Within r²SCAN, a Mn-on-Zn substitution (MnZn) (site 3 of 3) in trigonal ordered Mg0.25Zn0.75O (P3m1) (sublattice concentration 1/12) is found to have a cell length a of 3.259 Å, a unit-cell edge length c of 10.39 Å, an average nearest-neighbor distance at the 4-coordinate dopant site of 2.039 Å and a volume change per atom of 0.713 %.
Within PBE, a neutral Se vacancy (next to 2 Cd and 2 Zn) in Cd2ZnSe2Te (Cm) (36-atom cell) is found to have a theoretical width of the largest electronic gap close to EF of 1.113 eV and a theoretical electronic gap between occupied and empty levels of 1.113 eV.
Within PBE, a neutral vacancy on the As sublattice (VAs) in trigonal Al3P2As (P3m1) (24-atom simulation cell, with respect to the elemental phases) (remark: doubtful: it includes the strain energy of another functional's geometry) is found to have an E_f of 3.66 eV.
A C-on-N substitution (CN) (next to 1 Nb and 3 Ti) in trigonal NbTiN2 (P3m1) (C doping level: 12.5%) was studied in PBEsol, where its cell length a equals 3.216 Å, its unit-cell edge length c equals 5.578 Å, its average nearest-neighbor distance at the 4-coordinate dopant site equals 2.027 Å and its volume change per atom equals 1.359 %.
The (010) surface of HfW2TiO8 (Cmmm) (10.3 Å film) was studied in revPBE, where its work function φ equals 4.50 eV.
ScInAl2N4 (I-4) was studied in r2SCANh, where its theoretical width of the largest electronic gap close to EF equals 3.743 eV and its theoretical electronic gap between occupied and empty levels equals 3.743 eV.
Within PBEsol, orthorhombic Nb2WCN2 (Amm2) (remark: doubtful: it includes the strain energy of another functional's geometry) is found to have a ΔEf of -1.05 eV/atom.
SnCSi6 (R3m) was studied in LDA, where its density of states N(E) averaged over approximately EF ± 0.4 eV equals 0.131 states/eV per atom.
A B-on-C substitution (BC) in orthorhombic ordered Si1.5Ge0.5C (Imm2) (B doping level: 25%) was studied in PBEsol, where its cell length a equals 3.197 Å, its b lattice parameter equals 10.22 Å, its unit-cell edge length c equals 4.961 Å, its average nearest-neighbor distance at the 4-coordinate dopant site equals 1.975 Å and its volume change per atom equals 3.813 %.
triclinic Na3AgGe2S6 (P1) was studied in PBE (remark: doubtful), where its harmonic average of the effective mass of holes over crystal directions equals 1.658 m_0.
The (100) surface of Cu3In2AlO6 (C2/m) (14.1 Å film) was studied in PBE+U+D3(BJ), where its electron affinity χ equals 5.56 eV.
A (100) slab of cassiterite (SnO2) (12.1-Å-thick slab) was studied in r²SCAN, where its electron affinity χ equals 6.35 eV. Experimentally, SnO2 (P42/mnm) has an electron affinity of 4.8 eV.
Within HSE06@PBE, a (110)-oriented zincblende CdSe surface (6.5-Å-thick slab) is found to have a theoretical Eg of 2.27 eV. In experiments on bulk CdSe (zincblende, F-43m), the band gap is 1.7 eV (300 K).
Within r2SCAN+rVV10, PbPTe3 (R-3) is found to have a cell length a of 7.458 Å, a unit-cell edge length c of 21.16 Å, a density of 6.071 g/cm3, a mean NN distance of 2.579 Å and an average layer spacing d_avg of 7.052 Å. Measurements on PbPTe3 (phase not stated) find a density of 6.73 g/cm³.
Within HSE06, the (110) surface of InN (F-43m) (5.4 Å film) is found to have an electron affinity χ of 4.47 eV. Measurements on InN (P63mc) find an electron affinity of 5.8 eV (approximate value).
Within rev-vdW-DF2, a two-dimensional (2D) nanosheet of rhombohedral Sb2SeTe2 (R3m) (2 monolayers) (remark: doubtful) is found to have an IP of 4.73 eV.
a (110)-oriented cubic MgSc2Al surface (Fm-3m) (4.9-Å-thick slab) was studied in PBEsol, where its mean NN distance equals 2.927 Å, its extent of the slab's atomic coordinates along the surface normal equals 3.513 Å and its minimum distance between any two atoms equals 2.860 Å.
Within PBE+rVV10L, a Zn-on-Ga substitution (ZnGa) (site 2 of 4) in triclinic ordered GaSe0.25S0.75 (P1) (sublattice concentration 1/16) (remark: doubtful: it includes the strain energy of another functional's geometry) is found to have a substitutional energy of 0.80 eV.
Within PET-OMat-S (machine-learned potential), In2Al3P5 (Imm2) (remark: without LO-TO splitting) is found to have a highest Γ-point phonon frequency of 430 1/cm.
orthorhombic CaMg3F8 (Immm) was studied in PBE, where its maximum zone-centre vibrational frequency of the computational cell equals 491.7 1/cm and its enthalpy of mixing ΔH_mix from the P42/mnm end members MgF2 and CaF2 equals 28.15 meV per atom.
CsCl-type BeCo was studied in PBE, where its cell length a equals 2.600 Å, its density equals 6.420 g/cm3, its mean NN distance equals 2.252 Å and its minimum distance between any two atoms equals 2.252 Å. In experiments on it, a = 2.62 Å (cP2) and the density is 6.307 g/cm³ (X-ray density).
Within r²SCAN, the neutral H interstitial (H_i) in gaspéite (NiCO3) (40-atom simulation cell, with respect to the elemental phases) (remark: doubtful: it includes the strain energy of another functional's geometry) is found to have an E_f of 2.48 eV.
Within PBE0@PBE, a (11-20)-oriented trigonal ordered Cd0.5Zn0.5S surface (P3m1) (7.9-Å-thick slab) is found to have an electron affinity χ of 3.30 eV.
trigonal ordered Mg0.75Zn0.25O (P3m1) was studied in r²SCAN, where its cell length a equals 3.240 Å and its unit-cell edge length c equals 10.40 Å.
Ta5NbFe7 (R3m) was studied in SevenNet-l3i5 (machine-learned potential), where its polycrystalline shear wave velocity equals 2.396 km s⁻¹ and its Debye temperature ΘD from the average sound velocity equals 332.2 K.
Within PBE+D3(BJ), a sheet of HfSSe (P3m1) (5 layers) is found to have an IP of 5.70 eV.
tetragonal YGe2TaO8 (I-4) was studied in PBEsol (remark: doubtful), where its harmonic average of the effective mass of holes over crystal directions equals 1.520 m_0.
Within PBEsol, rhombohedral Ag3NbTeS3 (R3m) is found to have a mean high-frequency relative permittivity of 6.049 and a n_avg (long-wavelength limit, mean over directions) of 2.459.
V substituting for Ti in TiSnS3Se (P3m1) (1 in 4) was studied in HSE06 (remark: doubtful: the moment doesn't fit the electron count, so bands are partly filled on this k-mesh), where its theoretical width of the largest electronic gap close to EF equals 0.375 eV, its theoretical electronic gap between occupied and empty levels equals 0.000 eV, its total magnetic moment per cell equals 2 μ_B and its maximum local spin moment equals 1.820 μ_B.
Within LDA, SnSi3C4 (P3m1) is found to have a theoretical Eg of 1.00 eV.
Within PBEsol, rhombohedral ordered SnSe0.5Te0.5 (R-3m) is found to have a cell length a of 4.331 Å and a unit-cell edge length c of 21.12 Å.
a (100)-oriented orthorhombic B3N2As surface (Imm2) (8.6-Å-thick slab) was studied in LDA, where its surface energy γ equals 0.69 J/m².